Q: What does GGA-PBEsol give for randomly distributed substitutional P on Cu sites in Cu (copper) (Fm-3m) (concentration of 2.9 per 100 host sites)?
A: The root-mean-square displacement of the atoms from their lattice sites is 0.03 Å and the largest principal strain against the perfect crystal at equal volume (in any cell, uncertain by up to 2 points) is 0.8 %.

Task: estimate the GGA-PBEsol result for antisite disorder in HfSi (Pnma) (long-range order parameter 0.75, where 1 is ordered and 0 random) (remark: the lattice partly rebuilt itself on relaxing; a cell changed shape, which a film might not allow).
Answer: root-mean-square displacement of the atoms from their lattice sites 0.49 Å and largest principal strain against the perfect crystal at equal volume (in any cell, uncertain by up to 2 points) 3.2 %

Q: What does GGA-PBEsol give for randomly placed Al vacancies in Al3Sc (Pm-3m) (5.8 per 100 lattice sites, or 8% of the Al sites)?
A: The root-mean-square displacement of the atoms from their lattice sites is 0.03 Å and the largest principal strain against the perfect crystal at equal volume (in any cell, uncertain by up to 2 points) is 0.2 %.

Task: estimate the GGA-PBEsol result for randomly distributed substitutional P on Co sites in Co (cobalt) (P63/mmc) (12.0 for every 100 sites of the host lattice, starting from ferromagnetic order).
Answer: root-mean-square displacement of the atoms from their lattice sites 0.19 Å and largest principal strain against the perfect crystal at equal volume (in any cell, uncertain by up to 2 points) 1.0 %